DFT results

α-Al2O3 (0001) (hydroxylated, bridging OH: 15.3 nm⁻²), O atom (in AlHO; bonded to H and Al) of the adsorbed product of the step (O)2AlMe* + H2O → (O)2Al(OH)* + CH4 (earlier: AlMe3 monomer binds at O-H and loses Me as CH4, then the grafted group loses Me as CH4 to another O-H), coverage 0.73 per nm² by r2SCAN ΔSCF on r2SCAN+rVV10 geometries (remark: its lab check passed, but had no case like this; the product may have lower forms) => XPS chemical shift of O 1s from the substrate component 1.52 eV, initial-state O 1s chemical shift referenced to the substrate signal 0.25 eV
monoclinic zirconia [P21/c, no. 14], Ga_Zr-Ga_Zr complex, charge 0, atom: O with 1 O at 1.50 Å, 1 Ga at 1.91 Å and 1 Zr at 2.78 Å, 1.9 Å from the defect by r2SCAN ΔSCF (remark: such values missed their lab check) => O 1s BE shift referenced to the same crystallographic site in the pristine host 2.31 eV, O 1s XPS chemical shift vs. the mean of all oxygen sites in the defect-free crystal 2.09 eV, initial-state term of ΔEB(O 1s) (defective minus perfect crystal, same site) 2.21 eV, final-state relaxation contribution to the O 1s BE shift from the perfect-lattice value at the same site 0.10 eV
F-terminated monoclinic HfO2(001) (7.6 bridging F/nm²), O atom (bonded to C) of intact adsorbed CO2, coverage 0.95 per nm² by PBEsol ΔSCF on r2SCAN+rVV10 geometries (remark: not checked against measurements; one of several forms of this termination; the surface is metastable, as it has a lower form; less sure, as electrons probably drifted into a level that the hole pulls down) => O 1s XPS chemical shift referenced to the O atom bonded to C in the free CO2 molecule -0.53 eV
bixbyite indium oxide [Ia-3, no. 206], Hf_In-F_i complex, charge 0, on the In site with 6 O at 2.13 to 2.23 Å, atom: O with 1 Hf at 2.06 Å, 3 In at 2.08 to 2.62 Å and 1 F at 2.38 Å, 2.1 Å from the defect by r2SCAN ΔSCF (remark: such values missed their lab check) => ΔEB(O 1s) relative to the perfect crystal -0.41 eV, O 1s initial-state CLS vs. defect-free bulk -0.60 eV, final-state contribution to the O 1s core-level shift relative to the perfect crystal 0.19 eV
(0001)-oriented hexagonal La2O3 with a hydroxylated surface carrying 10.0 OH sites per nm², surface O atom (bonded to 2 La, and to Ta of the adsorbate; 0.2 Å above the adsorbate-free surface's top heavy atom) beside the adsorbed product of the step O-H* + TaCl5 → O-TaCl4* + HCl, coverage 0.83 per nm² by PBEsol ΔSCF on r2SCAN+rVV10 geometries (remark: its lab check passed, but had no case like this; one of several forms of this termination; the surface is metastable, as it has a lower form; the substrate's O line converged slowly; the product may have lower forms; a little less sure, as it converged slowly) => XPS chemical shift of O 1s from the substrate component 3.40 eV
indium gallium oxide (amorphous, 1 In per 5 Ga), O atom (of a hydroxyl; neighbours Ga at 1.86 Å (which has 4 O), In at 2.32 Å (4 O); H at 0.989 Å; 0.99 Å from the defect) at interstitial H (charge -1; as a hydroxyl; nearest metals Ga at 2.4 Å, In at 2.6 Å, Ga at 2.7 Å, Ga at 2.9 Å and Ga at 2.9 Å) by HSE06 ΔSCF on r2SCAN geometries (remark: a learned potential made the glass; metals trap two of the electrons, and in HSE06 such forms are almost never as stable as charge +1; without the cell's charged background, about 0.2 eV higher per unit of positive charge) => XPS chemical shift ΔEb of the O 1s level relative to its mean in the defect-free film 0.86 eV
indium zinc oxide (amorphous, 1 In per 1 Zn), O atom (neighbours In at 2.12 Å (which has 5 O), In at 2.14 Å (5 O), Zn at 2.15 Å (4 O), In at 2.19 Å (5 O); 2.6 Å from the defect) at an O vacancy with one H 3.6 Å away (charge -1; as H on metal; the missing O was bonded to 1 In and 3 Zn; the metals nearest to the vacant site are In at 2.0 Å, Zn at 2.1 Å, In at 2.4 Å, In at 2.6 Å and Zn at 3.1 Å) by LAK ΔSCF on r2SCAN geometries (remark: not checked against measurements; a learned potential made the glass; it may ionize in a larger cell; metals trap two of the electrons, and in HSE06 such forms are almost never as stable as charge +1; without the cell's charged background, about 0.2 eV higher per unit of positive charge) => XPS chemical shift ΔEb of the O 1s level relative to its mean in the defect-free film 0.27 eV
monoclinic ZrO2(010) between TiN(001) electrodes with 5.5 more O per nm², O atom (bonded to 1 Mg at 2.06 Å and 3 Zr at 2.10 to 2.30 Å; bonded to the added Mg; 4.4 Å into the monoclinic ZrO2(010) from the electrode's outer plane) at Mg on Zr's site (3.2 Å into the monoclinic ZrO2(010) from the electrode's outer plane) in a stack by r2SCAN ΔSCF (remark: atoms' shifts narrowly missed their lab check; one small model of the interface; includes a wider rearrangement of the stack; the shift's zero is unsure by a few tenths of an eV) => ΔBE(O 1s) vs. the defect-free m-ZrO2(010) mean at 3–5.5 Å from the metal 0.14 eV
amorphous Al2O3 on amorphous SiO2, O atom (bonded to 1 Si at 1.60 Å and 1 Al at 1.74 Å with an angle of 134°; 2.5 Å from the defect's centre; 1.2 Å into the amorphous SiO2 from the interface) at an O vacancy with added H (charge +1; 1.1 Å into the amorphous Al2O3 from the interface) in a stack by r2SCAN ΔSCF on HSE06 geometries (remark: atoms' shifts narrowly missed their lab check; one small model of the interface; includes this model's interface dipole) => ΔBE(O 1s) vs. the interior mean of defect-free amorphous Al2O3 -0.06 eV
amorphous HfO2 on amorphous In3GaZn2O8, O atom (bonded to 1 H at 0.98 Å, 1 Zn at 1.99 Å and 1 Hf at 2.12 Å; bonded to the added H; 0.1 Å into the amorphous HfO2 from the interface) at an O vacancy with added 2 H (charge +4; at the interface) in a stack by HSE06 ΔSCF (remark: atoms' shifts narrowly missed their lab check; one small model of the interface; includes a wider rearrangement of the stack; the passivant doesn't stay bonded at the defect) => O 1s BE shift vs. the same atom without the defect 2.37 eV
indium zinc oxide (amorphous, 5 In per 1 Zn), O atom (neighbours In at 2.11 Å (which has 5 O), In at 2.16 Å (5 O), In at 2.18 Å (6 O), In at 2.49 Å (6 O); 3.35 Å from the defect) at an O vacancy with one H 2.8 Å away (charge -1; as H on metal; the missing O was bonded to 2 In and 1 Zn; the metals nearest to the vacant site are In at 1.8 Å, Zn at 1.9 Å, In at 2.5 Å, Zn at 2.7 Å and In at 3.6 Å) by r2SCAN ΔSCF (remark: not checked against measurements; a learned potential made the glass; it may ionize in a larger cell; metals trap two of the electrons, and in HSE06 such forms are almost never as stable as charge +1; without the cell's charged background, about 0.2 eV higher per unit of positive charge) => XPS chemical shift ΔEb of the O 1s level relative to its mean in the defect-free film -0.19 eV
indium zinc oxide (amorphous, 1 In per 2 Zn), O atom (of those within 4 Å) whose 1s level changes most at an O vacancy (charge 0) by HSE06 ΔSCF on r2SCAN geometries (remark: not checked against measurements; a learned potential made the glass; some sites may ionize in a larger cell; some sites aren't minima in HSE06; some sites include a lasting rearrangement of the glass) => ΔEB(O 1s) averaged over the 9 sites with a first coordination shell of 1 In and 3 Zn, measured from the mean O value in the film without defects -0.06 eV